Computed values

Crystal & Space group & Functional & Remark & E_f [eV/atom] \\
\hline
Hf2CrMn2Fe & C2/m & r2SCAN+rVV10 & doubtful: it includes the strain energy of another functional's geometry & -0.2 \\
orthorhombic PbSi7 & Cmm2, #35 & DFT-r2SCAN & - & 0.2 \\
rhombohedral BiGaSeTe2 & R-3m, #166 & DFT-r2SCAN & doubtful: it includes the strain energy of another functional's geometry & -0.3 \\
tetragonal MgScGa6 & P4/mmm, #123 & N12 & - & -0.4 \\